At the PBEsol level, YAlCO in R-3m shows a formation energy of -1.7 eV/atom.

According to r2SCAN, Ti2MoAlN2 in Imm2 has a formation energy of -0.9 eV/atom.

According to rVV10, Ti3Se5S in P31m has a formation energy of -1.1 eV/atom.

According to vdW-DF-C09, PbMg2H6 in P4/mmm has a formation energy of 0.0 eV/atom.